Simulation summary

compound; space group; method; result
Ni2GaGe; #25; r2SCAN meta-GGA; magnetic moment 0.00 μB/atom
AgNiCoO4; #57; r2SCAN meta-GGA; enthalpy of formation -0.97 eV/atom
PbHgTi2O6; #137; r2SCAN+rVV10; magnetic moment 0.00 μB/atom
Mn3Fe2Ge3; P63/mcm; r2SCAN meta-GGA; "principal plasma energy ratio ħω_p,mid/ħω_p,max 0.78; solar absorptance of a flat surface 43 %; luminous transmittance in daylight (10 nm film) 26 %; negative of the ratio of the real to the imaginary part of the permittivity at 532 nm 0.00; R at 532 nm 51 %; variation of reflectance R with polarisation at 532 nm 3 points"